First-principles data

We ran PBE0-D4//rev-vdW-DF2 on the sublimation Ga2(C2H7N2)2(Me)4(s) → Ga2(C2H7N2)2(Me)4(g) (C2H7N2 has SMILES CN(C)[NH-]) (molecular crystal, space group P-1, 1 formula unit per primitive cell) (remark: the same calculation in rev-vdW-DF2 missed its lab check on differences between like compounds) and found that its energy of sublimation in the static-lattice approximation is 95.2 kJ mol⁻¹, its latent heat of sublimation at 298 K is 89.7 kJ mol⁻¹ and its D4 dispersion correction to the static sublimation energy is 99.2 kJ mol⁻¹. We ran HSE on O_i defect in amorphous In-Ga-Zn oxide, cation ratio In:Ga:Zn = 1:3:6 (at a site where it rests at charge 0 as a peroxide ion, with O bonded to Ga at 1.95 Å, Zn at 2.00 Å, Zn at 2.23 Å, and O bonded to In at 2.31 Å, In at 2.36 Å, Fermi level at the conduction band minimum, against ½O2) (remark: a learned potential made the glass; not checked against measurements, and a related check on crystals missed; one site in one model; includes a lasting rearrangement of the glass) and found that its defect formation energy, q = -2 is -1.22 eV.